Simulation summary

* Hf(OiPr)4 adsorbed on α-cristobalite SiO2(101) with 4.9 single silanols per nm², coverage 0.61 per nm², intact: r2SCAN+rVV10 (remark: at best metastable, as a reacted form is lower in r2SCAN+rVV10) shortest bond from adsorbate Hf to surface O 2.38 Å, d_min(H···O) for O-H···O hydrogen bonds donated by the surface 1.63 Å, largest change in Hf-O bond length on adsorption 0.099 Å, largest change in C-O bond length on adsorption 0.029 Å
* gas-phase dissociation AlPhCl2 → AlCl2 + Ph: CCSD(T)//ωB97X-D3(BJ) (remark: not checked against measurements) D_0 4.09 eV
* Sr:ZrO2 in the antipolar Pbca phase, 3.12 cation% Sr, with compensating V_O on 1.56% of O sites, clamped to the polar phase's (001) plane at -2% biaxial strain, in its own lowest orientation, one quasi-random Zr31SrO63 cell: LDA (remark: not checked against measurements) pseudocubic short-axis length 4.921 Å, intermediate-length cell edge in the pseudocubic setting 5.118 Å, longest pseudocubic lattice parameter 5.231 Å
* an isolated pair of neutral Br and Sr atoms, lowest electronic state found, the interaction energy over the bare nuclei's repulsion: scalar-relativistic r2SCAN (remark: not checked against measurements) ratio of the interatomic potential to the unscreened nuclear Coulomb repulsion at 0.3 Å 0.133, ratio of the interatomic potential to the unscreened nuclear Coulomb repulsion at 0.35 Å 0.105, ratio of the interatomic potential to the unscreened nuclear Coulomb repulsion at 0.4 Å 0.0828, ratio of the interatomic potential to the unscreened nuclear Coulomb repulsion at 0.45 Å 0.0670, ratio of the interatomic potential to the unscreened nuclear Coulomb repulsion at 0.5 Å 0.0556, ratio of the interatomic potential to the unscreened nuclear Coulomb repulsion at 0.6 Å 0.0360
* cubic ruthenium monoaluminide [Pm-3m, cubic], P at a vacancy trap on the Al sublattice: RPBE on rescaled r2SCAN geometries (remark: not checked against measurements; the lone vacancy reconstructs, with one Ru atom moved from its own site to a site of Al) log₁₀ c_v for 50% P trapping at 100 °C (c_v in vacancies per host atom) -85.3, log₁₀ c_v for 50% P trapping at 400 °C (c_v in vacancies per host atom) -47.2, log₁₀ c_v for 50% P trapping at 800 °C (c_v in vacancies per host atom) -29.6
* orthorhombic lead(II) zirconate, Mg atom occupying a Zr lattice site, with the pure elements as reservoirs: rev-vdW-DF2 with HSE06 band edges (remark: not checked against measurements) formation energy with the Fermi level at midgap 3.42 eV, lowest-formation-energy charge state at midgap -2 e
* aqueous Si(OH)3-N(CH3)2 + F⁻ reaction (Si–N cleavage, SiCN cluster model), 3 further explicit waters, etchant at 1 mol/L, associative path: DLPNO-CCSD(T)/CBS//B3LYP-D4 plus ωB97M-V/SMD solvation (remark: this method missed its lab check; the change with temperature is unreliable; ωB97M-V's Si-N barriers are far below those from measured etch rates) log10(k_Eyring/s⁻¹) per bond at 80 °C with 1 mol/L etchant 3.4
* the gas-phase dissociation InMe3(py)⁺ → InMe2(py) + CH3⁺, py: pyridine: ωB97M-V//ωB97X-D3(BJ) (remark: not checked against measurements) ΔE_diss(0 K) 5.42 eV